Calculated properties

A sheet of HfSnS4 [Pmc21] (3 layers) was studied in r2SCAN+D3(BJ), where its ionization energy equals 6.89 eV.

Within v2-sregTM, alpha-cristobalite beryllium difluoride (001) (6.6-Å-thick slab) is found to have an ionization energy of 9.50 eV.

BrCuINa (11-20) [P3m1] (10.8-Å-thick slab) was studied in PBEsol, where its ionization energy equals 4.46 eV.

Within HSE06, the (10-10) surface of FrRb2Br3 [P-3m1] (4.3 Å film) is found to have an ionization energy of 5.88 eV.

A (11-20)-oriented film of MgP2Zn2 (around 8 Å in thickness, indices relative to the ordered structure's axes, outermost Zn exchanged for Cd) was studied in HISS+SOC, where its ionization energy equals 4.78 eV.

Within revTPSS, a 2D slab of SSb2Sc2Te5 (remark: doubtful) is found to have an ionization energy of 5.20 eV.

Within LDA, a 2D slab of Sb5ScSe3Te6 [Cm] (2 layers thick) (remark: doubtful) is found to have an ionization energy of 5.34 eV.

O4TiV (110) [C2221] (4.6-Å-thick slab) was studied in PBEsol, where its ionization energy equals 5.51 eV.